| Crystal | Space group | Case | Functional | Result |
|---|---|---|---|---|
| In2GaTe2Se(100) surface | I4mm | 6.3 Å thick | DFT-PBEsol | calculated band-gap energy 0.00 eV |
| Rb2TaSCl5 | I4mm | Sb substituting for S, 1 in 4 | r²SCAN-L | calculated width of the largest electronic gap close to EF 1.129 eV; calculated energy gap between occupied and unoccupied states 0.000 eV |